DFT results

1. clean (111)-oriented copper surface, one impact of a neutral 5 eV Cl atom, incidence: normal, aim offset: 0.1 Å from the highest Cu, impact parameters: 0.10 Å (Cu, top) and 1.36 Å (Cu, 2.1 Å below top), slab: 0 K: r2SCAN molecular dynamics (remark: the total energy wasn't well conserved; one trajectory, not a mean) peak recoil kinetic energy of any single Cu atom in the slab 5.92 eV